When the N interstitial (N_i) in ZB InP (RTA solution at 300 K, charge-neutral centers with 1 unpaired electron, N_def = 1×10^20 cm^-3) is calculated with HSE06 (partly with r2SCAN force constants) + T-matrix and Boltzmann transport (remark: the same calculation in r2SCAN missed its lab check; leaves out scattering by the defect's spin or reorientation; from a small supercell, whose images affect the defect strongly; rough, as an atom is too loosely held to be harmonic), the upper cutoff frequency for 50% of the cumulative phonon thermal conductivity is 1.2 THz and the phonon mean free path ℓ at which the normalised accumulated κ is 50% is 310 nm.

When an Y atom occupying a Si lattice site (Y_Si) in 4H-CSi in P63mc (4H polytype, quasi-cubic (k) Si site, neutral, 1 unpaired electron, 1×10²⁰ cm⁻³, 300 K, RTA) is calculated with r2SCAN + T-matrix and Boltzmann transport (remark: this method missed its lab check; leaves out scattering by the defect's spin or reorientation; rough, as its electronic state depends on the k-points), the upper cutoff frequency for 50% of the cumulative phonon thermal conductivity is 3.9 THz and the phonon mean free path ℓ at which the normalised accumulated κ is 50% is 180 nm.

When interstitial As in wurtzite AlN in P63mc (neutral, 1 unpaired electron, 1e20 defects/cm³, 300 K, relaxation-time approximation) is calculated with PBEsol (partly with r2SCAN force constants) + T-matrix and Boltzmann transport (remark: the same calculation in r2SCAN missed its lab check; leaves out scattering by the defect's spin or reorientation), the upper cutoff frequency for 50% of the cumulative phonon thermal conductivity is 4.7 THz and the phonon mean free path ℓ at which the normalised accumulated κ is 50% is 76 nm.

We ran PBEsol (partly with r2SCAN force constants) + T-matrix and Boltzmann transport on the Na interstitial (Na_i) in B4 OZn (+1 charge state, 1 × 10²⁰ defects per cm³, at 300 K within the relaxation time approximation, excluding scattering by free carriers) (remark: the same calculation in r2SCAN missed its lab check on dopants that give free carriers; the defect's scattering is probably a little low) and found that its upper cutoff frequency for 50% of the cumulative phonon thermal conductivity is 1.7 THz and its phonon mean free path ℓ at which the normalised accumulated κ is 50% is 170 nm.